compound	space group	system	theory	result
(11-20)-oriented rhombohedral AlAsBiIn surface	R3m, rhombohedral	11.2 Å film	r²SCAN	EA 4.07 eV
(1 1 0)-oriented tetragonal CoRuSi2 surface	P4/mmm, tetragonal	6.1 Å film	GGA-PBEsol	work function φ 4.96 eV
Pb2SSe	R-3m	(11-20) surface, 4.3 Å film	GGA-PBEsol	E_surf 0.32 J/m²
HfZr3Si4S4	I4mm	neutral Si interstitial, 24-atom cell	GGA-PBEsol	calculated gap between the highest occupied and lowest unoccupied levels 0.000 eV